formula	system	method	remark	E(0/-2) − Ev, orthorhombic HfO2 [eV]	transition level below conduction band of orthorhombic HfO2 (0/-2) [eV]	(0/-2) charge transition level above the VBM of amorphous SiO2 [eV]	conduction band minimum of amorphous SiO2 minus the (0/-2) charge transition level [eV]
interstitial oxygen close to the interface of o-HfO2(100) with amorphous SiO2	6.2 Å deep in the amorphous SiO2 measured from interface #2, number of Si bonds 2 for charge 0 e and 2 for charge -2 e	HSE	one site in one model; its depth differs with its charge; this method missed its lab check	2.87	3.16	3.39	4.08